crystal, symmetry, case, functional, longest distance from Ga to its first shell of neighbours [Å], strain normal to the (001) plane [%]
CuCdGaS3, Cm, "(001) biaxial strain, ε = -3%", DFT-r2SCAN, 2.332, 3.355